First-principles data

Crystal, Space group, Theory, Lattice constant a [Å], Lattice constant c [Å], Density [g/cm³], Mean distance to the nearest neighbour [Å], Shortest distance between two atoms [Å]
Nb3Cu2, I4/mmm, r2SCAN, 3.284, 14.51, 8.617, 2.681, 2.623
PdCu, No. 166, r2SCAN, 2.703, 12.67, 10.56, 2.626, 2.626